Simulation summary

| crystal | case | method | remark | result |
|---|---|---|---|---|
| the reaction Ir(hfac)(CO)2* → Ir(CO)2* + hfac* on Ir(211) precovered with 5.5 CH3 per nm² | 1.82 nm² cell, hfac: hexafluoroacetylacetonate | harmonic transition-state theory on RPBE//rev-vdW-DF2 | may be too fast, as any rise to the separated fragments isn't counted; the reactant is unbound in this method, so this means little | log10 k_fwd (s⁻¹) at 200 °C 10.5; log10 k_fwd (s⁻¹) at 300 °C 10.9; log10 k_fwd (s⁻¹) at 400 °C 11.3 |
| reaction Ni(Me-amd)2* → Ni(CH3NC(CH3)NCH2)(Me-amd)* + H* on Al/Ni-terminated NiAl(110) precovered with 2.4 Me-amd per nm² | 1.64 nm² cell, Me-amd: N,N'-dimethylacetamidinate | harmonic transition-state theory on rev-vdW-DF2 | this method missed its lab check on clean surfaces' barriers; an adsorbed state may be short-lived; may be too fast, as any rise to the separated fragments isn't counted | log10 k_fwd (s⁻¹) at 200 °C 1.4; log10 k_fwd (s⁻¹) at 300 °C 3.3; log10 k_fwd (s⁻¹) at 400 °C 4.7 |
| the reaction MoCp2Cl2* → MoCp2Cl* + Cl* on Mo(110) precovered with 24.0 B per nm² | 1.75 nm² cell | harmonic transition-state theory on RPBE//rev-vdW-DF2 | the search may have missed a lower arrangement of the layer; may be too fast, as any rise to the separated fragments isn't counted | log10 k_fwd (s⁻¹) at 200 °C 12.4; log10 k_fwd (s⁻¹) at 300 °C 12.6; log10 k_fwd (s⁻¹) at 400 °C 12.7; log10 of the reactive sticking probability at 300 °C -0.7 |
| reaction Co(acac)2* → Co(CH3C(O)CHC(CH2)O)(acac)* + H* on Si-terminated CoSi2(111) precovered with 6.1 Co per nm² | 1.49 nm² cell, acac: acetylacetonate | harmonic transition-state theory on rev-vdW-DF2 | this method missed its lab check on clean surfaces' barriers; may be too fast, as any rise to the separated fragments isn't counted | log10 k_fwd (s⁻¹) at 200 °C 7.3; log10 k_fwd (s⁻¹) at 300 °C 8.1; log10 k_fwd (s⁻¹) at 400 °C 8.7; log10 of the reactive sticking probability at 300 °C 0.0 |